Calculated properties

| Crystal | Space group | Method | Result |
|---|---|---|---|
| BaBAsS4 | No. 62 | r2SCAN+rVV10 | B NQCC (absolute value) 2.35 MHz; highest zero-field quadrupole resonance frequency of the B nuclei 1.18 MHz; V_zz at the As nucleus -19.1 ×10²¹ V/m²; asymmetry parameter of the electric field gradient at As 0.34; As NQCC (absolute value) 143 MHz; highest zero-field quadrupole resonance frequency of the As nuclei 73.1 MHz |
| GdS2 | No. 14 | r²SCAN | Curie–Weiss temperature -9.9 K |